| Compound | Space group | Case | Theory | Mean density of states in a window of roughly ±0.2 eV centred on E_F [states/eV per atom] |
|---|---|---|---|---|
| half-Heusler AuLuSn | - | under uniaxial strain of -0.8% in the [001] direction | PW91 | 0.076 |
| tetragonal Ba2O6RuTi | P4/mmm | (001) biaxial strain, ε = -0.5% | WC | 0.388 |